At the DFT-r2SCAN level, ZnMgSiS4 (Imma) shows an average bond length from Zn to its 6 closest atoms of 2.519 angstrom.
At the DFT-r2SCAN level, VZnCaO4 (Imma) shows an average bond length from Zn to its 6 closest atoms of 2.234 angstrom.
At the DFT-r2SCAN level, Cd3ZnIr2Sr2 (Pm) shows an average bond length from Zn to its 6 closest atoms of 2.693 angstrom and an average bond length from Cd to its 6 closest atoms of 2.831 angstrom.